First-principles data

Q: What does r2SCAN meta-GGA give for Ti₅Nb₂Mo₂ in C2/m?
A: The maximum ρλ over the transport axes is 13.7 ×10⁻¹⁶ Ω m².

Task: estimate the r2SCAN meta-GGA result for MoFe₂ Laves phase.
Answer: maximum ρλ over the transport axes 15.2 ×10⁻¹⁶ Ω m² and current spin polarisation P 12 %

Q: What does r2SCAN meta-GGA give for Nb₃Au₂ in I4/mmm?
A: The maximum ρλ over the transport axes is 17.0 ×10⁻¹⁶ Ω m².

Task: estimate the r2SCAN meta-GGA result for Ti₃AuZn₂ in P4/mmm.
Answer: maximum ρλ over the transport axes 28.3 ×10⁻¹⁶ Ω m²

Task: estimate the r2SCAN meta-GGA result for Mg₂Rh₃ in C2/m.
Answer: maximum ρλ over the transport axes 78.3 ×10⁻¹⁶ Ω m²

Q: What does r2SCAN meta-GGA give for Sc₆SiS₄ in Cmcm?
A: The maximum ρλ over the transport axes is 35.9 ×10⁻¹⁶ Ω m².

Q: What does r²SCAN+rVV10 give for La₆CN₂ in C2/m?
A: The maximum ρλ over the transport axes is 46.2 ×10⁻¹⁶ Ω m² and the current spin polarisation P is 2 %.

Task: estimate the r2SCAN meta-GGA result for BaInAl in C2/m.
Answer: maximum ρλ over the transport axes 114 ×10⁻¹⁶ Ω m²

Q: What does r2SCAN meta-GGA give for Li6Eu2P5 in I4/mmm?
A: The maximum ρλ over the transport axes is 108 ×10⁻¹⁶ Ω m² and the current spin polarisation P is 35 %.

Task: estimate the r2SCAN meta-GGA result for Ca₂Ag₃Al₅ in P-4m2.
Answer: maximum ρλ over the transport axes 20.5 ×10⁻¹⁶ Ω m²

Task: estimate the r2SCAN meta-GGA result for Y₃O₂N in Pnma.
Answer: maximum ρλ over the transport axes 14.4 ×10⁻¹⁶ Ω m²

Q: What does r2SCAN meta-GGA give for Ca2Ni2Ir in C2/c?
A: The maximum ρλ over the transport axes is 32.9 ×10⁻¹⁶ Ω m².

Task: estimate the r2SCAN meta-GGA result for Ca₂GdO₃ in P-3m1.
Answer: maximum ρλ over the transport axes 324 ×10⁻¹⁶ Ω m²

Task: estimate the r2SCAN meta-GGA result for MnNi₂PdN in P4/mmm.
Answer: maximum ρλ over the transport axes 11.8 ×10⁻¹⁶ Ω m² and current spin polarisation P 6 %

Q: What does r2SCAN meta-GGA give for Ac2AgIn3 in Cm?
A: The maximum ρλ over the transport axes is 40.6 ×10⁻¹⁶ Ω m².

Task: estimate the r2SCAN meta-GGA result for Co₂Ga₅ in P6₃/mmc.
Answer: maximum ρλ over the transport axes 66.1 ×10⁻¹⁶ Ω m²

Q: What does r2SCAN meta-GGA give for Mg₃Rh₂ in I4/mmm?
A: The maximum ρλ over the transport axes is 11.9 ×10⁻¹⁶ Ω m².

Task: estimate the r2SCAN meta-GGA result for Y2Zr3Rh4 in P21/c.
Answer: maximum ρλ over the transport axes 35.4 ×10⁻¹⁶ Ω m²

Q: What does r2SCAN meta-GGA give for Y2RhAuGa4 in Amm2?
A: The maximum ρλ over the transport axes is 25.9 ×10⁻¹⁶ Ω m².

Q: What does r2SCAN meta-GGA give for W₄Cr₉ in R-3m?
A: The maximum ρλ over the transport axes is 27.5 ×10⁻¹⁶ Ω m².

Q: What does r2SCAN meta-GGA give for V₄GeC₂Sb in P-6m2?
A: The maximum ρλ over the transport axes is 19.2 ×10⁻¹⁶ Ω m² and the current spin polarisation P is -19 %.

Q: What does r2SCAN meta-GGA give for Sc₃Ag₄Al₄ in Immm?
A: The maximum ρλ over the transport axes is 36.6 ×10⁻¹⁶ Ω m².

Q: What does r2SCAN meta-GGA give for Zr₃Fe₅Co₃Al in R3m?
A: The maximum ρλ over the transport axes is 19.6 ×10⁻¹⁶ Ω m² and the current spin polarisation P is 59 %.

Q: What does r2SCAN meta-GGA give for Mn5Si2 in P41212?
A: The maximum ρλ over the transport axes is 73.3 ×10⁻¹⁶ Ω m² and the current spin polarisation P is 9 %.

Task: estimate the r2SCAN meta-GGA result for YHfZr2P4 in P2/m.
Answer: maximum ρλ over the transport axes 15.0 ×10⁻¹⁶ Ω m²

Task: estimate the r2SCAN meta-GGA result for TiTa₅Nb₆ in Immm.
Answer: maximum ρλ over the transport axes 6.40 ×10⁻¹⁶ Ω m² and current spin polarisation P 4 %

Q: What does r2SCAN meta-GGA give for Ca₂InSnN in P4/mmm?
A: The maximum ρλ over the transport axes is 27.2 ×10⁻¹⁶ Ω m².

Q: What does r2SCAN meta-GGA give for Co₄Ga₃Sn in R-3m?
A: The maximum ρλ over the transport axes is 46.5 ×10⁻¹⁶ Ω m².

Q: What does r²SCAN+rVV10 give for MgZrSb₂ in P-3m1?
A: The maximum ρλ over the transport axes is 55.8 ×10⁻¹⁶ Ω m².

Task: estimate the r2SCAN meta-GGA result for Ag₇Zn₃Ga₂ in Fmmm.
Answer: maximum ρλ over the transport axes 11.6 ×10⁻¹⁶ Ω m²

Q: What does r2SCAN meta-GGA give for Th₄P₃N₂ in C2/m?
A: The maximum ρλ over the transport axes is 90.4 ×10⁻¹⁶ Ω m².

Task: estimate the r2SCAN meta-GGA result for Sr2Ni2Ag in Immm.
Answer: maximum ρλ over the transport axes 27.4 ×10⁻¹⁶ Ω m²